Simulation summary

Task: estimate the r2SCAN result for LiCaAs(210) (Pnma).
Answer: E_surf 0.79 J m-2